Calculated properties

Within r²SCAN, Li$_2$Mg(100) surface (Cmcm, orthorhombic) (9.8 Å thick film) is found to have a γ$_{surf}$ of 0.61 J/m2. A sheet of Bi3SbTe6 (Pm) (2 layers) was studied in r2SCAN+D3(BJ), where its hole eff. mass (directional harmonic avg.) equals 6.337 m_e. A sheet of CrBr3 (R-3) (2 layers) was studied in r2SCAN+rVV10, where its ⟨d$_{NN}$⟩ equals 2.504 Å, its separation of the outermost nuclei along the surface normal equals 9.019 Å and its mean layer spacing equals 6.147 Å. Nb2C (P-3m1) was studied in GGA-PBE, where its unit cell dimension a equals 3.132 Å, its unit-cell parameter c equals 4.980 Å, its density equals 7.766 g cm⁻³, its ⟨d$_{NN}$⟩ equals 2.194 Å and its minimum atomic pair distance r$_{min}$ equals 2.194 Å. Experimentally, Nb2C (P-3m1) has a = 3.122, c = 4.964 Å (Mo2C type) and a density of 7.85 g/cm³ (Mo2C type, x-ray). rock-salt YS(001) surface (Fm$\bar{3}$m, cubic) (16.6 Å thick film) was studied in GGA-PBE, where its D(E) averaged from about 0.2 eV below to about 0.2 eV above E$_F$ equals 0.408 states/eV per atom. Within PET-MAD-S 1.6 (machine-learned potential), GeSi$_3$C$_3$Sn(010) surface (Cm, monoclinic) (6.9 Å thick film) is found to have a γ$_{surf}$ of 1.82 J/m2. Within GGA-PBE, a neutral Fe-on-S antisite (FeS) in marcasite FeS$_2$ (24-atom simulation cell, +2% equibiaxial strain parallel to (001)) is found to have an average outward displacement of the defect's nearest neighbors of 0.013 Å and a largest atomic shift in the host crystal of 0.048 Å. Within r2SCAN+D3(BJ), a (001) slab of stranskiite (CuZn$_2$As$_2$O$_8$) (12.6 Å thick film) is found to have a total magnetic moment per atom of 0.08 μB/atom. Within GGA-PBEsol, a freestanding sheet of Ti$_2$VSnS$_4$Se$_4$ (remark: doubtful: the cell and its end members may not have kept one structure) is found to have an enthalpy of mixing from the two-dimensional end members TiSnS$_2$Se$_2$ and TiVS$_2$Se$_2$ of the same structure type of 40.36 meV/atom. Within GGA-PBEsol, a neutral missing S atom (VS) (site 3 of 3) in Mo$_4$GaSe$_4$S$_4$ (Cm, monoclinic) (26-atom supercell) is found to have an average outward displacement of the defect's nearest neighbors of -0.143 Å and a largest atomic shift in the host crystal of 0.183 Å. A neutral Se vacancy (site 5 of 5) in Al8Se5S3 (P3m1) (48-atom cell) was studied in PBE+D3(BJ), where its average outward displacement of the defect's nearest neighbors equals -0.376 Å and its largest atomic shift in the host crystal equals 0.382 Å. TaMoC2 (P-6m2) was studied in GGA-PBE, where its D(E) averaged from about 0.4 eV below to about 0.4 eV above E$_F$ equals 0.507 states/eV per atom. A Cl substitutional on S (ClS) (next to 1 Ta and 2 W) in a sheet of TaWS$_4$ (6.25% Cl-doped) was studied in GGA-PBE (remark: doubtful), where its electron work function equals 5.72 eV. Within GGA-PBEsol, HgCd$_2$ZnO$_4$ (P3m1, trigonal) is found to have a volume per atom of 15.2 A^3/atom. NbNiAl$_2$(100) surface (I$\bar{4}$m2, tetragonal) (7.6 Å thick film) was studied in LDA, where its D(E) averaged from about 0.2 eV below to about 0.2 eV above E$_F$ equals 0.905 states/eV per atom. Within GGA-PBEsol, Hf substituting for Ta in TaRe (Cmmm) (1 in 16) (remark: doubtful: it includes the strain energy of another functional's geometry) is found to have an energy of substitution of 0.05 eV. Within GGA-PBE, the (110) surface of NbMnN (I41md) (4.5 Å film) is found to have a ⟨d$_{NN}$⟩ of 1.890 Å, a film thickness (nucleus to nucleus) of 3.016 Å and a minimum atomic pair distance r$_{min}$ of 1.848 Å. A W substitutional on Mo (WMo) in MoGeSi (I4mm, tetragonal) (11.1% W-doped) was studied in GGA-PBE, where its unit cell dimension a equals 3.278 Å, its unit-cell parameter c equals 8.084 Å, its average distance from the dopant site to its 10 nearest neighbors equals 2.680 Å and its relative change in mean atomic volume equals 0.065 %. Within GGA-PBEsol, LuBiV2O8 (I-4) is found to have a mixing enthalpy with respect to I41/a LuVO$_4$ and I41/a BiVO$_4$ of 7.149 meV/atom. A P substitutional on Si (PSi) in PbSiGe$_2$ (Pmm2, orthorhombic) (12.5% P-doped) was studied in r²SCAN (remark: doubtful), where its D(E) averaged from about 0.4 eV below to about 0.4 eV above E$_F$ equals 0.137 states/eV per atom. GeSi2N4 (Imma) was studied in GGA-PBE, where its computed largest energy gap near the Fermi level equals 1.956 eV and its computed occupied-unoccupied gap equals 1.956 eV. Within GGA-PBEsol, I substituting for Te in Sn3STe2 (P-3m1) (1 in 8) is found to have a unit cell dimension a of 4.365 Å, a unit-cell parameter c of 10.50 Å, an average distance from the dopant site to its 6 nearest neighbors of 3.259 Å and a relative change in mean atomic volume of 2.139 %. PbSi$_2$Ge$_3$(100) surface (I$\bar{4}$m2, tetragonal) (6.2 Å thick film) was studied in GGA-PBE, where its γ$_{surf}$ equals 0.68 J/m2. Within r²SCAN, a freestanding sheet of NbSSe (P6$_3$mc, hexagonal) (N = 4 layers) is found to have a D(E) averaged from about 0.2 eV below to about 0.2 eV above E$_F$ of 0.882 states/eV per atom.